Calculated properties

[r²SCAN molecular dynamics] Si(100)-(2×1), with one Br on each dimer atom, one impact of a neutral 25 eV Ne atom, incident along the normal, aimed at a point 0.1 Å from the highest Si atom, on a line that passes 0.77 Å from Br 2.1 Å above the top and 0.10 Å from Si at the top, slab at 0 K, depths below the host's highest atom, negative above it (remark: one trajectory, not a mean): projectile depth position (t = 27.1 fs) = -2.82 Å, projectile depth position (t = 33.1 fs) = -2.81 Å, projectile depth position (t = 42.5 fs) = -3.17 Å, projectile depth position (t = 49.8 fs) = -3.70 Å, projectile depth position (t = 63.7 fs) = -4.74 Å, projectile depth position (t = 70.6 fs) = -5.26 Å
[r²SCAN molecular dynamics] bare TiN(100), one impact of a neutral 25 eV Xe atom, incident along the normal, on a line that passes 1.08 Å from N at the top and 1.12 Å from Ti 0.2 Å below the top, slab at 0 K, depths below the host's highest atom, negative above it (remark: one trajectory, not a mean): projectile depth position (t = 60.6 fs) = -1.07 Å, projectile depth position (t = 102.7 fs) = -0.50 Å, projectile depth position (t = 175.7 fs) = -1.32 Å, projectile depth position (t = 198.1 fs) = -1.98 Å, projectile depth position (t = 216.1 fs) = -2.60 Å, projectile depth position (t = 250.6 fs) = -3.90 Å
[r²SCAN molecular dynamics] fluorinated monoclinic HfO2(-111), with 18.3 F per nm², one impact of a neutral 75 eV Ar atom, incident along the normal, on a line that passes 1.14 Å from F 1.0 Å above the top and 1.30 Å from Hf 0.5 Å below the top, slab at 0 K, depths below the host's highest atom, negative above it (remark: one trajectory, not a mean): projectile depth position (t = 22.3 fs) = -0.31 Å, projectile depth position (t = 23.3 fs) = -0.19 Å, projectile depth position (t = 102.3 fs) = 1.43 Å, projectile depth position (t = 356.9 fs) = 0.93 Å, projectile depth position (t = 578.7 fs) = -1.52 Å, projectile depth position (t = 806.3 fs) = -2.91 Å
[r²SCAN molecular dynamics] restructured form of amorphous SiO2 with F, one impact of a neutral 25 eV Kr atom, incident at 90° to the surface plane, undeflected path 0.56 Å from F and 0.92 Å from Si, respectively 1.4 and 2.3 Å beneath the highest host atom, depth positive below that atom, target temperature 0 K (remark: the slab is thin for this impact; one trajectory, not a mean; a learned potential made the glass): projectile depth position (t = 1.3 fs) = -1.95 Å, projectile depth position (t = 9.8 fs) = -1.30 Å, projectile depth position (t = 18.5 fs) = -0.65 Å, projectile depth position (t = 28 fs) = -0.01 Å, projectile depth position (t = 41.2 fs) = 0.65 Å, projectile depth position (t = 57.6 fs) = 1.25 Å
[r²SCAN molecular dynamics] GaN(0001) with three Cl for every four top Ga atoms, one impact of a neutral 15 eV Ar atom, at normal incidence, aiming point 0.1 Å from the highest-lying atom (Cl), impact line 0.13 Å from Cl 2.1 Å higher than the top and 0.40 Å from Ga at the top, slab temperature 0 K, depths taken below the host's highest atom, negative above it (remark: one trajectory, not a mean): projectile depth position (t = 1.3 fs) = -5.79 Å, projectile depth position (t = 8.9 fs) = -5.14 Å, projectile depth position (t = 16.6 fs) = -4.49 Å, projectile depth position (t = 25.1 fs) = -3.86 Å, projectile depth position (t = 29.7 fs) = -3.63 Å, projectile depth position (t = 54.2 fs) = -3.66 Å